HSE predicts that Rb2SCl4I2 (space group I4/mmm) has a calculated band-gap energy of 1.79 eV.
PET-OMat-S (machine-learned potential) predicts that Fe$_3$GaSi$_2$ (space group P4/mmm) has a largest normal-mode wavenumber at the simulation cell's Brillouin-zone center of 424.8 cm-1.
PET-MAD-S 1.6 (machine-learned potential) gives Fr$_2$K$_6$Te$_3$Se (space group Fmm2) (remark: without LO-TO splitting) a top zone-centre optical mode of 136 cm-1.
r²SCAN gives MgTe (space group P42/mnm) (at 1.5 GPa) a volume change of -4.223 %.